LiCl, (10-10) film, about 14 Å thick, with I for the outermost Cl by HSE06@PBE -> electron affinity 1.97 eV
cubic NiVSi [No. 216], Vac_V×, 24-atom supercell, referenced to the pure elements by PBE -> formation energy 0.28 eV